DFT results

According to r²SCAN+rVV10, amorphous La40Sr35Zr17Hf8 oxide (remark: a learned potential made the glass) has a mean Born charge (Hf) of 4.48 e, a mean Born charge (La) of 3.98 e, a mean Born charge (O) of -2.48 e, a mean Born charge (Sr) of 2.49 e and a mean Born charge (Zr) of 4.57 e.
According to r²SCAN with HSE06's shift, amorphous Sn34Zn29Hf23Ga14 oxide (remark: a learned potential made the glass) has a refractive index at 633 nm of 2.022.